Simulation summary

Crystal  Symmetry  Case  measured  Functional  Remark  Result
Cu4Zn2Sn2Se7S  P1  at 1.5 GPa  -  PET-MAD-S 1.6 (machine-learned potential)  -  lowest optical phonon at the zone centre (negative if imaginary) 41.56 cm⁻¹
HgGa₄P₄Se  #160  -  -  r2SCAN  -  lowest optical phonon at the zone centre (negative if imaginary) 23.64 cm⁻¹
niobium ruthenium boride NbRuB  #189  -  -  MACE-MPA-0 (machine-learned potential)  -  lowest optical phonon at the zone centre (negative if imaginary) 133.1 cm⁻¹
TiPdNiAl intermetallic  #216  -  -  MACE-MPA-0 (machine-learned potential)  -  lowest optical phonon at the zone centre (negative if imaginary) 108.6 cm⁻¹
hafnium aluminum nitride Hf₂AlN  #166  -  -  PBEsol  -  lowest optical phonon at the zone centre (negative if imaginary) 105.7 cm⁻¹; resistivity from phonons at 300 K (in the basal plane) 21.45 μΩ cm; resistivity from phonons at 300 K (along c) 22.96 μΩ cm; electron-phonon coupling constant λ 0.372; electrons' mean free path at 300 K 8.173 nm
barium palladium germanide Ba₂PdGe  #160  -  -  PBEsol  -  lowest optical phonon at the zone centre (negative if imaginary) 57.90 cm⁻¹; resistivity from phonons at 300 K (in the basal plane) 46.96 μΩ cm; resistivity from phonons at 300 K (along c) 161.5 μΩ cm; electron-phonon coupling constant λ 0.222; electrons' mean free path at 300 K 7.623 nm
chalcopyrite CuInSe2  I-42d  -0.8% uniaxial strain along [110]  unstrained CuInSe2 (I-42d): thermal conductivity 3.7 W/(m K) (298 K); unstrained CuInSe2 (chalcopyrite, I-42d): thermal conductivity 3.7 W/(m K) (300 K), thermal conductivity 0.086 W/(cm K)  r2SCAN  -  lowest optical phonon at the zone centre (negative if imaginary) 57.75 cm⁻¹; mean lattice thermal conductivity at 300 K 7.639 W/(m K); lattice thermal conductivity across the c axis at 300 K 7.595 W/(m K); lattice thermal conductivity along the c axis at 300 K 7.727 W/(m K); mean lattice thermal conductivity at 300 K with a single isotope of each element 7.682 W/(m K)
Ca₂Au₂SeTeF₂  #99  -  -  HSE06  -  lowest optical phonon at the zone centre (negative if imaginary) -56.63 cm⁻¹
Ga₂BiAsO₈  #65  -  -  BEEF-vdW  doubtful: differences from other cells or methods may come from unequal k-meshes, smearings or other settings  lowest optical phonon at the zone centre (negative if imaginary) 98.53 cm⁻¹
NiSn intermetallic  #191  -  -  MACE-MPA-0 (machine-learned potential)  -  lowest optical phonon at the zone centre (negative if imaginary) 71.39 cm⁻¹
CdZn₄Se₄Te  #160  under 1 GPa  -  r2SCAN  -  lowest optical phonon at the zone centre (negative if imaginary) 24.34 cm⁻¹
bismuth oxytelluride (Bi₂O₂Te)  #139  biaxially strained by +1.6% in the (001) plane  -  HSE06  -  lowest optical phonon at the zone centre (negative if imaginary) -36.91 cm⁻¹